DFT results

orthorhombic NbMoGe₄ [Pmc2₁], neutral Vac_Mo center, 24-atom cell, from the pure elements by DFT (PBEsol) -> formation enthalpy 2.52 eV
monoclinic Ge₄Si [C2/m], (001) facet, 5.5 Å film, hydrogen-capped by HSE06@PBE -> CBM depth below vacuum 2.83 eV